DFT results

Compound; Symmetry; System; Functional; Remark; Result
Cu2Bi2O2SSe; P4mm; [001] axis strained uniaxially by -2.4%; r2SCAN+D3(BJ); -; "ΔE vs. the undeformed cell 2.234 meV per atom; applied uniaxial stress (σ > 0 for tension) -1.795 GPa"
CdZn3S4; P3m1; -; r2SCAN+D3(BJ); -; mean atomic volume 20.6 Å^3/atom
K2CuIrH6; P-3m1; -0.5% biaxial strain in the (0001) plane; DD-r2SCANH; -; calculated band gap E_g 4.51 eV
V3Ni2; I4/mmm; [001] axis strained uniaxially by +1%; MEAM (force field); without LO-TO splitting; maximum zone-center phonon frequency (no LO-TO splitting) 381 cm-1
Mg2PtZn3; R-3m; -; r2SCAN+SOC; -; enthalpy of formation -0.47 eV per atom
Ru7Ir; P-6m2; -; HSE06; doubtful: it includes the strain energy of another functional's geometry; enthalpy of formation -0.01 eV per atom
MgZn4S2Se3; R3m; -; PBEsol; without LO-TO splitting; maximum zone-center phonon frequency (no LO-TO splitting) 351 cm-1
Cu2GeTe3; Imm2; (010) plane strained biaxially by +2%, remaining dimensions unchanged; PET-MAD-S 1.6 (machine-learned potential); -; lowest optical phonon frequency at Γ (imaginary shown as negative) 53.18 cm-1
Ga4PAs2Sb; Amm2; -; GFN1-xTB (tight binding); -; lowest optical phonon frequency at Γ (imaginary shown as negative) 27.24 cm-1
KAg3ZrSe4; P-43m; +0.8% uniaxial strain along [110]; PBEsol; -; lowest optical phonon frequency at Γ (imaginary shown as negative) 41.57 cm-1
Be2TeO; Cmmm; -; r2SCAN; -; "optical absorption threshold at 10 per micron 3.711 eV; R(589 nm) 18.53 %; n(589 nm) 2.508; extinction coefficient k at 589 nm 0.088; n(193 nm) 2.528; extinction coefficient k at 193 nm 1.999"
V2AlC MAX phase; P63/mmc; -3% uniaxial strain along [11-20]; PET-MAD-S 1.6 (machine-learned potential); -; "ΔE vs. the undeformed cell 10.79 meV per atom; applied uniaxial stress (σ > 0 for tension) -10.05 GPa"
Hf2PdIn; P4/mmm; -; HISS; -; lowest optical phonon frequency at Γ (imaginary shown as negative) 77.93 cm-1
LuScSi2O7; C2; -; r2SCAN; -; enthalpy of formation -3.47 eV per atom
Cu2SnTe3; Imm2; +1% equibiaxial strain in (010); LDA; -; mean atomic volume 28.2 Å^3/atom
Hf2GaN; P6_3/mmc; -; LAK; -; near-Fermi-level density of states (DOS, window half-width ≈ 0.2 eV) 0.286 states/eV per atom
MgGeN2; Cm; -; r2SCAN; without LO-TO splitting; maximum zone-center phonon frequency (no LO-TO splitting) 809 cm-1
AgPtCu; P4/nmm; -; MACE-MPA-0 (machine-learned potential); -; "modulus of rigidity (Hill average) 44.04 GPa; VRH Young's modulus 119.1 GPa; second-order elastic constant C11 211.8 GPa; second-order elastic constant C12 72.60 GPa; second-order elastic constant C13 123.9 GPa; second-order elastic constant C33 149.1 GPa"
Li2CdSiSeTe3; Cm; -; r2SCAN+rVV10+SOC; -; average electron effective mass 0.26 m0
Li2Ba2ZrS5; C2/m; -; r2SCAN; -; average electron effective mass 0.58 m0
BiSb3S4Se2; Cm; -; r2SCAN+D3(BJ); -; "ρ_calc 5.477 g/cm^3; mean nearest-neighbour distance 2.661 angstrom; a-axis lattice constant 18.98 angstrom; lattice parameter b 3.952 angstrom; c-axis length 7.005 angstrom; lattice angle β of the conventional cell 96.88 degrees"
WTi3N4; Pmm2; -; mBEEF; -; calculated band gap E_g 0.00 eV
YMgAl; Imma; -; r2SCAN; -; "ρ_calc 3.419 g/cm^3; mean nearest-neighbour distance 3.028 angstrom; a-axis lattice constant 5.698 angstrom; lattice parameter b 5.861 angstrom; c-axis length 8.155 angstrom; mean Y-site bond distance (CN = 16) 3.424 angstrom"
TaMoCo2; Cmmm; -; r2SCAN-L; -; enthalpy of formation 0.02 eV per atom